monoclinic (P21/c) ZrO2 with Y on 3.12% of the cation sites and F on 1.56% of the anion sites (stress-free, one quasi-random Zr31YO63F cell) was studied in r2SCAN+rVV10, where its average Bader charge of Y equals 2.25 e, its average Bader charge of Zr equals 2.68 e, its average Bader charge of O equals -1.34 e and its average Bader charge of F equals -0.81 e.
Within rev-vdW-DF2, Ca/1H-NbS2 free-standing monolayer with one S2 double vacancy, both S atoms of a column removed (one Ca atom) (where it lands) is found to have a Q_B(Ca) of 1.42 e, an atomic moment of calcium by Hirshfeld analysis of 0.00 μB, a total spin moment M_tot of 0 μB, a distance of closest approach between Ca and S atoms of 2.69 Å and a distance of closest approach between Ca and Nb atoms of 3.22 Å.
AlMe3 adsorbed on 4H-SiC(0001), with one H on each top Si atom (coverage 1.02 per nm², intact) was studied in r2SCAN+rVV10 (remark: not checked against measurements; counts from the monomer, though the vapour can be largely dimers), where its electronic adsorption energy ΔE_ads, exothermic negative equals -0.37 eV.
Within B2GP-PLYP-D3(BJ)//ωB97X-D3(BJ), the dissociative (e,2e) ionization of gas-phase Ru(CO)3(PF3) to CO⁺ and neutral Ru(CO)2(PF3) (remark: not checked against measurements) is found to have a thermochemical threshold at 0 K of 15.88 eV.
Within HSE, the carbon-carbon pair (C_Si–C_Si) in beta-trisilicon tetranitride (charge -1, spin 1/2, about C1 symmetry, nucleus: Si with 4 N at 1.73 to 1.78 Å, 2.99 Å from the atom with the most spin) (remark: this charge is never the stable one; the isotropic part lacks core polarization) is found to have an isotropic HFCC of ²⁹Si of -41.1 MHz and a ²⁹Si anisotropic HFCC A_aniso (A∥ = A_iso + 2A_aniso) of -2.69 MHz.
Ti migration by the vacancy mechanism in Ru in P63/mmc (on Ru's site, paired with a vacancy of Ru) was studied in PBEsol on r2SCAN geometries (remark: the same calculation in r2SCAN missed its lab check on differences between solutes), where its Q with thermal equilibrium vacancies equals 5.29 eV and its activation energy of diffusion at a fixed vacancy concentration equals 2.24 eV.
Within HSE, (W_S–V_S) pair, both in one S plane, in free-standing trigonal-prismatic (2H) monolayer WS2 (remark: not checked against measurements) is found to have a neutral defect formation energy referenced to bcc W and α-S of 9.13 eV, an E_form of the neutral defect, W-rich of 6.39 eV and an E_form of the neutral defect, S-rich of 11.88 eV.
pseudomorphic Ni on Pd(110) was studied in r2SCAN+rVV10 (remark: this method missed its lab check on wetting; the slab's magnetism may be an artefact; two layers have merged into one denser, buckled layer), where its layer 3 addition energy per atom, relative to the equilibrium bulk metal equals -0.08 eV.
Within r²SCAN, an O atom (bonded to 3 In and 1 Zn; 2.83 Å from the defect) at interstitial H (charge -1; as H on metal; nearest metals In at 1.9 Å, In at 2.3 Å, Ga at 3.2 Å, In at 3.2 Å and In at 3.3 Å) in a-InGaZnO4 (low density, 5.53 g/cc) (remark: such values missed their lab check; a learned potential made the glass; usually not the lowest form at this charge) is found to have a ¹⁷O quadrupole coupling C_Q (eQV_zz/h) of 1.85 MHz and an EFG tensor asymmetry of 0.51.
The reaction O-H* + Ru(EtCp)2 → O-Ru(EtCp)* + EtCpH (Ru(EtCp)2 = bis(ethylcyclopentadienyl)ruthenium) at a full inhibitor layer of trimethoxy(propyl)silane (bound by Si(nPr)(OMe)3 + H* → SiC5H13O2* + CH4O; 2.0 per nm²), less one molecule per cell, on amorphous WO3 with an OH density of 4.1 nm⁻², as a model of native W oxide (1.46 nm² cell) was studied in rev-vdW-DF2//r2SCAN+rVV10 (remark: not checked against measurements; one patch of a glass that a learned potential made), where its reaction energy to the adsorbed products, relative to the separated reactants equals 0.12 eV and its overall reaction energy, separated reactants to separated products equals 1.01 eV.
the Σ = 3 [1-10] (771)//(113) asymmetrical tilt boundary in NaCl-type MgO was studied in r²SCAN (remark: not checked against measurements), where its work of separation relative to the crystal's relaxed free surfaces equals 4.43 J/m^2 and its bulk work of separation W_sep for the same planes as the GB equals 6.34 J/m^2.
Within GGA-PBEsol, randomly distributed O_N substitutional defects in ZrN (zirconium mononitride) in No. 225 (2.9 per 100 lattice sites, or 6% of the N sites) is found to have a d_min(O–O) of 3.16 Å, a shortest O–N distance of 3.17 Å, a shortest O–Zr distance of 2.27 Å, a d_min(N–N) of 3.19 Å, a shortest N–Zr distance of 2.20 Å and a d_min(Zr–Zr) of 3.11 Å.
The zinc interstitial in zircon-type hafnium orthosilicate was studied in DD-RSH-CAM (remark: this charge state isn't settled), where its distance between Zn and its nearest neighbor O in the +2 charge state equals 1.89 Å, its distance between Zn and its nearest neighbor O in the 0 charge state equals 1.82 Å, its distance between Zn and its nearest neighbor O in the -2 charge state equals 1.88 Å and its distance between Zn and its nearest neighbor O in the -4 charge state equals 1.87 Å.
the gas-phase reaction Pd(iPr-amd)2 + H2O → Pd(OH)(iPr-amd) + HiPr-amd (iPr-amd: N,N'-diisopropylacetamidinato) was studied in PBE0-D3(BJ), where its absolute value of the TS imaginary frequency equals 145 1/cm, its d_TS(O-H), breaking bond equals 0.996 Å, its d_TS(Pd-N), breaking bond equals 2.542 Å, its r‡(N···H), forming equals 1.708 Å and its r‡(Pd···O), forming equals 2.546 Å.
Within ωB97M-V/SMD//B3LYP-D4, aqueous Zr-O scission with H3PO4 as the etching species (ZrF3-OZr(OH)3 cluster for ZrO2) (3 further explicit waters, etchant at 1 mol/L, a second alternative to the lowest path found, a path on which the metal first binds the new group) (remark: this method missed its lab check; the metal has fewer neighbors than in many solids, so may react far more easily than its film; the metal may hold too few waters; ωB97M-V's barriers on metals are below measured ones; forms with a further bridge, which can be much lower, were left out) is found to have a free energy of activation ΔG_act (25 °C, max. rise from reactants or any prior minimum) of 67.1 kJ mol⁻¹.
Within r2SCAN+rVV10, hexafluorobutadiene adsorbed on bare Mo(110) (coverage 0.89 per nm², intact) (remark: at best metastable, as a reacted form is lower in r2SCAN+rVV10) is found to have a surface preparation energy (distortion to the adsorption geometry) of 0.25 eV, an adsorbate deformation energy of 4.78 eV, an adsorbate-surface interaction energy relative to the deformed fragments of -8.30 eV and an E_ads,nl (nonlocal dispersion part of the adsorption energy) of -0.68 eV.